r2SCAN+rVV10 run on Ag2MgSiS4 in Pc finished: crystallographic density D_x = 3.84 g cm⁻³, energy above the lowest-energy combination of other phases = 16 meV per atom, cohesive energy = 3.94 eV per atom
r2SCAN+rVV10 run on KPt2Se3 in P-3m1, neutral V_{Se}, Se-rich finished: E_form = 2.9 eV
the study of a defect (r2SCAN+rVV10, against HSE06's band edges) run on Ag2SnSe3 in Cc, S_{i} finished: defect formation energy for a midgap Fermi level, minimized over the allowed atomic chemical potentials = 0.90 eV, energy to form the interstitial from its elemental reservoir at a mid-gap Fermi level = 0.73 eV
HSE06 run on orthorhombic LaInO3 in Pnma finished: theoretical smallest valence-to-conduction band separation at the same k-point = 4.31 eV, bandgap calculated with spin–orbit coupling (SOC) = 4.31 eV